Simulation summary

When a C–La defect pair (CO–LaHf) in HfZrO4 (HZO) in Pc, #7 (ordered alloy, ground-state structure in each charge state) is calculated with HSE (remark: not checked against measurements), the lowest principal elastic dipole moment at charge -1 and EF = Ev (positive sign: defect expands the lattice) is 14.8 eV, the middle eigenvalue of the elastic dipole tensor, charge state -1, EF at the valence band maximum (positive for lattice expansion) is 19.8 eV and the maximum eigenvalue of the elastic dipole tensor Pij for q = -1 and EF = E_VBM (positive = expansive) is 33.1 eV.

When Fe on Ga's site next to interstitial N in wurtzite GaN in P63mc (in its lowest form at each charge) is calculated with r²SCAN (remark: not checked against measurements), the P_min (q = 0), lowest principal value of the elastic dipole tensor Pij (P > 0 for expansion) is 6.8 eV, the intermediate eigenvalue of the elastic dipole tensor in charge state 0 (positive for lattice expansion) is 10.9 eV and the elastic dipole tensor, max. principal value (q = 0, > 0 for expansion) is 20.4 eV.

When an Al–F defect pair (Al_Si–F_i) in alpha-quartz silica (most stable configuration of each charge state) is calculated with HSE (remark: the pair may not be bound; not checked against measurements), the lowest principal elastic dipole moment at charge -2 and EF = Ev (positive sign: defect expands the lattice) is 5.1 eV, the middle eigenvalue of the elastic dipole tensor, charge state -2, EF at the valence band maximum (positive for lattice expansion) is 6.5 eV and the maximum eigenvalue of the elastic dipole tensor Pij for q = -2 and EF = E_VBM (positive = expansive) is 11.9 eV.

When C on O's site next to Mg on Al's site in α-Al2O3 in R-3c (in its lowest form at each charge) is calculated with r²SCAN (remark: the supercell may bias an open shell's anisotropy; not checked against measurements), the lowest principal elastic dipole moment at charge -1 and EF = Ev (positive sign: defect expands the lattice) is 9.1 eV, the middle eigenvalue of the elastic dipole tensor, charge state -1, EF at the valence band maximum (positive for lattice expansion) is 15.1 eV and the maximum eigenvalue of the elastic dipole tensor Pij for q = -1 and EF = E_VBM (positive = expansive) is 23.7 eV.

We ran HSEsol on Sc on Hf's site next to Ta on Hf's site in monoclinic HfO2 in P21/c (in its lowest form at each charge) (remark: not checked against measurements) and found that its P_min (q = 0), lowest principal value of the elastic dipole tensor Pij (P > 0 for expansion) is -6.9 eV, its intermediate eigenvalue of the elastic dipole tensor in charge state 0 (positive for lattice expansion) is -5.1 eV and its elastic dipole tensor, max. principal value (q = 0, > 0 for expansion) is -4.3 eV.

We ran HSE on a C–La defect pair (CO–LaZr) in m-zirconia (most stable configuration of each charge state) (remark: not checked against measurements) and found that its lowest principal elastic dipole moment at charge +3 and EF = Ev (positive sign: defect expands the lattice) is 7.5 eV, its middle eigenvalue of the elastic dipole tensor, charge state +3, EF at the valence band maximum (positive for lattice expansion) is 27.5 eV and its maximum eigenvalue of the elastic dipole tensor Pij for q = +3 and EF = E_VBM (positive = expansive) is 28.6 eV.

When a Se–Ni defect pair (Se_Si–Ni_i) in diamond cubic silicon (most stable configuration of each charge state) is calculated with DD-r2SCAN, the lowest principal elastic dipole moment at charge +1 and EF = Ev (positive sign: defect expands the lattice) is 3.4 eV, the middle eigenvalue of the elastic dipole tensor, charge state +1, EF at the valence band maximum (positive for lattice expansion) is 6.3 eV and the maximum eigenvalue of the elastic dipole tensor Pij for q = +1 and EF = E_VBM (positive = expansive) is 9.0 eV.

We ran r²SCAN on Nb incorporated on the Ga sublattice (NbGa) in zinc blende gallium arsenide (most stable configuration of each charge state) and found that its lowest principal elastic dipole moment at charge +1 and EF = Ev (positive sign: defect expands the lattice) is 3.9 eV, its middle eigenvalue of the elastic dipole tensor, charge state +1, EF at the valence band maximum (positive for lattice expansion) is 3.9 eV and its maximum eigenvalue of the elastic dipole tensor Pij for q = +1 and EF = E_VBM (positive = expansive) is 5.3 eV.

When a Mg–Ti defect pair (MgAl–TiAl) in 2H-aluminum nitride (most stable configuration of each charge state) is calculated with HSE (remark: not checked against measurements), the lowest principal elastic dipole moment at charge +1 and EF = Ev (positive sign: defect expands the lattice) is 9.9 eV, the middle eigenvalue of the elastic dipole tensor, charge state +1, EF at the valence band maximum (positive for lattice expansion) is 10.7 eV and the maximum eigenvalue of the elastic dipole tensor Pij for q = +1 and EF = E_VBM (positive = expansive) is 10.8 eV.

When a N–vacancy defect pair (NP–VP) in cubic indium phosphide in F-43m, #216 (most stable configuration of each charge state) is calculated with HSE, the lowest principal elastic dipole moment at charge +1 and EF = Ev (positive sign: defect expands the lattice) is -19.4 eV, the middle eigenvalue of the elastic dipole tensor, charge state +1, EF at the valence band maximum (positive for lattice expansion) is -13.1 eV and the maximum eigenvalue of the elastic dipole tensor Pij for q = +1 and EF = E_VBM (positive = expansive) is -8.8 eV.

We ran HSE on C on Si's site next to Ge on Si's site in beta-Si3N4 in P63/m (in its lowest form at each charge) (remark: not checked against measurements) and found that its P_min (q = 0), lowest principal value of the elastic dipole tensor Pij (P > 0 for expansion) is -12.5 eV, its intermediate eigenvalue of the elastic dipole tensor in charge state 0 (positive for lattice expansion) is -12.2 eV and its elastic dipole tensor, max. principal value (q = 0, > 0 for expansion) is -10.4 eV.

When a N–Zr defect pair (NO–ZrLa) in A-lanthanum oxide (most stable configuration of each charge state) is calculated with DD-r2SCAN (remark: not checked against measurements), the lowest principal elastic dipole moment at charge -2 and EF = Ev (positive sign: defect expands the lattice) is -3.0 eV, the middle eigenvalue of the elastic dipole tensor, charge state -2, EF at the valence band maximum (positive for lattice expansion) is 3.4 eV and the maximum eigenvalue of the elastic dipole tensor Pij for q = -2 and EF = E_VBM (positive = expansive) is 5.6 eV.